Simulation summary

1. BaNiGe (Pnma), (100) surface, 11.7 Å film: MS-PBEl density of states N(E) averaged over approximately E_F ± 0.2 eV 0.743 states/eV per atom
2. Ca6Pd2Ge (P-62m), (10-10) surface, 13.4 Å film: HSE06 density of states N(E) averaged over approximately E_F ± 0.2 eV 0.615 states/eV per atom